Computed values

We ran DFT (r2SCAN) on CaPtP (calcium platinum phosphide) (space group P213) and found that its ε_2 at 0.5 eV excluding the intraband (Drude) term is 34, its ε_2 at 0.75 eV excluding the intraband (Drude) term is 45, its ε_2 at 1 eV excluding the intraband (Drude) term is 31, its ε_2 at 1.25 eV excluding the intraband (Drude) term is 16, its ε_2 at 1.5 eV excluding the intraband (Drude) term is 9.6 and its ε_2 at 2 eV excluding the intraband (Drude) term is 14.

We ran DFT (r2SCAN) on Y3Pd4In2 intermetallic (space group C2/m) and found that its ε_2 at 3 eV excluding the intraband (Drude) term is 7.7 and its ε_2 at 5 eV excluding the intraband (Drude) term is 8.0.

When Lu2Rh2O7 (lutetium rhodium oxide) (space group Fd-3m) is calculated with DFT (r2SCAN), the ε_2 at 0.5 eV excluding the intraband (Drude) term is 19, the ε_2 at 0.75 eV excluding the intraband (Drude) term is 6.9, the ε_2 at 1 eV excluding the intraband (Drude) term is 2.9, the ε_2 at 1.25 eV excluding the intraband (Drude) term is 1.9, the ε_2 at 1.5 eV excluding the intraband (Drude) term is 0.60 and the ε_2 at 2 eV excluding the intraband (Drude) term is 0.70.

We ran DFT (r2SCAN) on RhPt6Zn intermetallic (space group P4/mmm) and found that its ε_2 at 3 eV excluding the intraband (Drude) term is 13 and its ε_2 at 5 eV excluding the intraband (Drude) term is 5.3.

When Tm3InN (space group Pm-3m) is calculated with DFT (r2SCAN), the ε_2 at 3 eV excluding the intraband (Drude) term is 17 and the ε_2 at 5 eV excluding the intraband (Drude) term is 8.2.

When Y3Mg2C (yttrium magnesium carbide) (space group Cmmm) is calculated with DFT (r2SCAN), the ε_2 at 0.5 eV excluding the intraband (Drude) term is 44, the ε_2 at 0.75 eV excluding the intraband (Drude) term is 30, the ε_2 at 1 eV excluding the intraband (Drude) term is 27, the ε_2 at 1.25 eV excluding the intraband (Drude) term is 25, the ε_2 at 1.5 eV excluding the intraband (Drude) term is 22 and the ε_2 at 2 eV excluding the intraband (Drude) term is 14.

We ran DFT (r2SCAN) on Sr2LaAu2 intermetallic (space group P4/mbm) and found that its ε_2 at 0.5 eV excluding the intraband (Drude) term is 58, its ε_2 at 0.75 eV excluding the intraband (Drude) term is 51, its ε_2 at 1 eV excluding the intraband (Drude) term is 37, its ε_2 at 1.25 eV excluding the intraband (Drude) term is 25, its ε_2 at 1.5 eV excluding the intraband (Drude) term is 16 and its ε_2 at 2 eV excluding the intraband (Drude) term is 12.

We ran DFT (r2SCAN) on CaPd2Zn3 intermetallic (space group P6/mmm) and found that its ε_2 at 3 eV excluding the intraband (Drude) term is 6.4 and its ε_2 at 5 eV excluding the intraband (Drude) term is 6.0.

When Pd8Ge2Si (space group C2/m) is calculated with DFT (r2SCAN), the ε_2 at 0.5 eV excluding the intraband (Drude) term is 54, the ε_2 at 0.75 eV excluding the intraband (Drude) term is 24, the ε_2 at 1 eV excluding the intraband (Drude) term is 19, the ε_2 at 1.25 eV excluding the intraband (Drude) term is 21, the ε_2 at 1.5 eV excluding the intraband (Drude) term is 23 and the ε_2 at 2 eV excluding the intraband (Drude) term is 20.

When ZnInGa2 intermetallic (space group P4/mmm) is calculated with DFT (r2SCAN), the ε_2 at 0.5 eV excluding the intraband (Drude) term is 197, the ε_2 at 0.75 eV excluding the intraband (Drude) term is 96, the ε_2 at 1 eV excluding the intraband (Drude) term is 85, the ε_2 at 1.25 eV excluding the intraband (Drude) term is 68, the ε_2 at 1.5 eV excluding the intraband (Drude) term is 45 and the ε_2 at 2 eV excluding the intraband (Drude) term is 17.

We ran DFT (r2SCAN) on TiTa2Mo6 (space group P-31m) and found that its ε_2 at 3 eV excluding the intraband (Drude) term is 23 and its ε_2 at 5 eV excluding the intraband (Drude) term is 18.

We ran DFT (r2SCAN) on RhPt4 intermetallic (space group I4/m) and found that its ε_2 at 0.5 eV excluding the intraband (Drude) term is 145, its ε_2 at 0.75 eV excluding the intraband (Drude) term is 71, its ε_2 at 1 eV excluding the intraband (Drude) term is 53, its ε_2 at 1.25 eV excluding the intraband (Drude) term is 41, its ε_2 at 1.5 eV excluding the intraband (Drude) term is 34 and its ε_2 at 2 eV excluding the intraband (Drude) term is 24.